We ran HSE06 on Ba5SnS6 [C2/m] (+3% biaxial strain in the (100) plane, other dimensions held) and found that its computed band gap is 2.85 eV.

When lutetium bismuth oxide (LuBiO4) [#141] is calculated with PBEsol (remark: doubtful: two programs disagree under PBEsol), the computed band gap is 0.53 eV.

When Cd3Mg3S2Se4 [#156] (uniaxial [11-20] strain of -2%) is calculated with PBEsol, the computed band gap is 1.13 eV.

When sodium lithium rhodium sulfide (NaLi2Rh3S6) [#148] (uniaxial [0001] strain of -0.8%) is calculated with DSH, the computed band gap is 2.37 eV.

When C4H9NO3 [#19] is calculated with DD-PBE0, the computed band gap is 9.42 eV.

When intermetallic TaIrCo4 [#216] (biaxially strained by +1.5% in the (001) plane, cell otherwise fixed) is calculated with LDA, the computed band gap is 0.00 eV.

When KTlCdSnS4 [#23] is calculated with TPSSh, the computed band gap is 3.26 eV.

Measurements on Al (phase not stated) find a band gap of 0 eV (a metal, no gap). We ran TASK on Al [#166] and found that its computed band gap is 0.00 eV.

We ran HSE06 on intermetallic Nb2TiMo [#123] (same cell size and shape as Nb2WMo) and found that its computed band gap is 0.00 eV.

We ran DD-r²SCANH on YbH4As2 [#141] (remark: 4f levels left out) and found that its computed band gap is 3.41 eV.

When InB7P6As2 [P3m1] (+1.6% biaxial strain in the (0001) plane) is calculated with LDA, the computed band gap is 0.00 eV.

We ran LDA on D0a MoNi3 (biaxially strained by +2.4% in the (010) plane) and found that its computed band gap is 0.00 eV.

We ran r²SCAN on vanadium telluride (V3Te4) [#12] (shear strain of +4.5% between the [100] and [010] directions) and found that its computed band gap is 0.00 eV.

We ran MS-B86bl on Zr3NO [#148] and found that its computed band gap is 0.00 eV.

When Sc3GaO6 [R3] is calculated with SCAN, the computed band gap is 4.86 eV.

We ran PBEsol+DMFT on Cd4Mn6TeS3Se6 [#6] and found that its computed band gap is 1.13 eV.